Computed values

compound & space group & case & expt. & method & result \\
\hline
tetragonal Y2AgCd & #123 & +3.6% (001) biaxial strain, out-of-plane dimension fixed & - & r2SCAN meta-GGA & electronic density of states near the Fermi level (within about 0.2 eV) 0.719 states/eV per atom; average v_F 4.076 10⁵ m/s; strain-induced change in total energy 27.66 meV/atom; average in-plane stress (tensile positive) 4.627 GPa \\
cubic Cu3Al & #221 & fixed Ni3Al cell & unstrained Cu3Al (bcc, Im-3m): Young's modulus = 81.4 GPa (polycrystal, 873 K) & r2SCAN meta-GGA & electronic density of states near the Fermi level (within about 0.2 eV) 0.267 states/eV per atom; average v_F 11.33 10⁵ m/s; Voigt–Reuss–Hill shear modulus 71.72 GPa; Hill Young's modulus E_H 195.3 GPa; C11 268.3 GPa; C12 219.2 GPa \\
tetragonal Ca2SiO4 & #139 & under an applied pressure of 16 GPa & - & rigid-ion Morse (force field) & C44 74.69 GPa; ν_VRH 0.336; polycrystalline longitudinal elastic wave velocity v_l 9.743 km/s; polycrystalline transverse sound velocity 4.839 km/s; θ_D from elastic constants 745.4 K \\
monoclinic Co3Ru2Cu2 & #12 & fixed Co3Ni2Cu2 cell & - & HSE06 hybrid DFT & total magnetic moment per atom 1.0 μB/atom \\
Ni9GaGe2 & I4/mmm & I4/mmm order with 67% unlike pairs & - & SevenNet-l3i5 (machine-learned potential) & Voigt–Reuss–Hill shear modulus 69.32 GPa; Hill Young's modulus E_H 185.3 GPa; Γ-point frequency of the computational cell's topmost phonon branch 296.1 cm⁻¹; configurational energy (P4/mmm ordering taken as zero) -1.085 meV/atom; ν_VRH 0.336; polycrystalline longitudinal elastic wave velocity v_l 5.573 km/s \\
epsilon-Cu3Sn & #59 & +1.2% shear, axes [100] and [010] & - & r2SCAN meta-GGA & mean NN distance 2.609 Å; shortest bond length from Sn to its first coordination sphere 2.693 Å; maximum first-shell Sn–neighbour separation r_max 2.766 Å \\
hexagonal Mn4CuGaC2 & #187 & - & - & r2SCAN meta-GGA & average volume per atom 11 A^3/atom \\
tetragonal Nb2FeNi9 & #123 & fixed Zr2FeNi9 cell & - & r²SCAN+rVV10 & electronic density of states near the Fermi level (within about 0.4 eV) 1.088 states/eV per atom; spin polarisation near the Fermi level -15.30 %; highest spin moment of any atom 3.367 μ_B \\